{"formula": "corderoite (Hg3S2Cl2)", "sg": "I2_13, #199", "case": "at 1 GPa", "xc": "DFT-PBE", "theoretical energy band gap [eV]": 1.98, "measured": "Hg3S2Cl2 (I213) at ambient pressure: band gap 2.56 eV (indirect)"}
{"formula": "ScInN2 (scandium indium nitride)", "sg": "P4/mmm, #123", "xc": "r2SCAN0", "theoretical energy band gap [eV]": 2.59}